Calculated properties

GaGeSb [P-3m1] | r2SCAN+rVV10 | volumetric mass density: 5.49 g cm⁻³ | formation energy with respect to competing phases: 83 meV/atom | cohesive energy: 3.35 eV per atom | Fermi-level density of states: 0.05 per eV per atom
SrSn2As2 [R-3m] | DFT-r2SCAN | volumetric mass density: 5.62 g cm⁻³ | formation energy with respect to competing phases: -20 meV/atom | cohesive energy: 3.44 eV per atom | Fermi-level density of states: 0.01 per eV per atom
In₃FeCaO₄ [Cm] | DFT-r2SCAN | volumetric mass density: 6.62 g cm⁻³ | formation energy with respect to competing phases: 63 meV/atom | Fermi-level density of states: 0.10 per eV per atom
ZrCr₂YO₆ [P2₁] | DFT-r2SCAN | volumetric mass density: 5.98 g cm⁻³ | formation energy with respect to competing phases: 130 meV/atom | cohesive energy: 6.39 eV per atom
ZrCuLaN₂ [P4/nmm] | DFT-r2SCAN | volumetric mass density: 7.00 g cm⁻³ | formation energy with respect to competing phases: 103 meV/atom | cohesive energy: 5.92 eV per atom | Fermi-level density of states: 0.25 per eV per atom
NaIn4Ru3O14 [C2] | DFT-r2SCAN | volumetric mass density: 6.39 g cm⁻³ | formation energy with respect to competing phases: 15 meV/atom | cohesive energy: 4.63 eV per atom
Au₃Ir₂ [P-3m1] | DFT-r2SCAN | volumetric mass density: 20.02 g cm⁻³ | formation energy with respect to competing phases: 47 meV/atom | cohesive energy: 4.86 eV per atom | Fermi-level density of states: 0.53 per eV per atom
MoCuS₂ [P2₁/m] | r2SCAN+rVV10 | volumetric mass density: 5.71 g cm⁻³ | formation energy with respect to competing phases: 77 meV/atom | cohesive energy: 4.74 eV per atom | Fermi-level density of states: 0.14 per eV per atom